DFT results

low-density amorphous InGaZnO4 (5.53 g/cm³), O atom (bonded to 4 In; to 3 In without the defect; 2.91 Å from the defect) at an O vacancy holding one H (charge -1; as H on metal; the missing O was bonded to 1 In, 1 Ga and 1 Zn; nearest metals Zn at 1.8 Å, In at 2.4 Å, Ga at 2.8 Å, In at 2.9 Å and Zn at 3.0 Å)
functional: HSE06 on r2SCAN geometries
remark: such values missed their lab check; a learned potential made the glass; metals trap two of the electrons, and in HSE06 such forms are almost never as stable as charge +1; includes a lasting rearrangement of the glass
quadrupole coupling C_Q of ¹⁷O: 1.69 MHz

a-In–Ga–Zn–O with cation ratio In:Ga:Zn = 4:2:3, O atom (bonded to 1 Ga and 2 Zn; 3.81 Å from the defect) at an O vacancy (charge +2; the missing O was bonded to 1 Ga and 2 Zn; nearest metals Zn at 2.0 Å, Ga at 2.1 Å, Zn at 2.3 Å, In at 3.5 Å and Ga at 3.6 Å)
functional: HSE06 on r2SCAN geometries
remark: such values missed their lab check; a learned potential made the glass; the sign means little, as η is near 1
quadrupole coupling C_Q of ¹⁷O: 2.95 MHz

amorphous In-Ga-Zn oxide (In:Ga:Zn = 3:1:1), O atom (bonded to 4 In at 2.11 to 2.18 Å), defect-free, quenched sample 4
functional: HSE06 on r2SCAN geometries
remark: such values missed their lab check; a learned potential made the glass
quadrupole coupling C_Q of ¹⁷O: -2.32 MHz

amorphous In-Ga oxide (In:Ga = 3:1), O atom (bonded to 2 In and 1 Ga; 3.09 Å from the defect) at interstitial H (charge -1; as H on metal; nearest metals Ga at 1.5 Å, Ga at 3.0 Å, In at 3.0 Å, Ga at 3.1 Å and Ga at 3.2 Å)
functional: r2SCAN
remark: such values missed their lab check; a learned potential made the glass; usually not the lowest form at this charge
quadrupole coupling C_Q of ¹⁷O: 4.97 MHz
field-gradient asymmetry η: 0.35